chalcopyrite CuGaTe2 (I-42d), Li substituting for Ga, 1 in 8
functional: r2SCAN meta-GGA
a-axis lattice constant: 6.004 Å
length of lattice vector c: 12.11 Å
mean distance between the dopant and its 4 nearest neighbours: 2.673 Å
volumetric strain based on volume per atom: -0.220 %

YAuO (P4/nmm, no. 129), Ta-on-Y substitution, 1 in 8
functional: r2SCAN meta-GGA
a-axis lattice constant: 3.803 Å
length of lattice vector c: 7.158 Å
mean distance between the dopant and its 4 nearest neighbours: 1.955 Å
volumetric strain based on volume per atom: -2.893 %